First-principles data

Within r2SCAN meta-GGA, the Na_{Al} defect in Al₈As₇Sb (space group F4̄3m, No. 216) (ordered alloy, 16e site, 4 As neighbours at a mean 2.48 Å) is found to have a r_min(Na–As), charge state q = -1 of 2.69 angstrom and a Na dopant offset from the lattice site at q = -1 of 0.13 angstrom.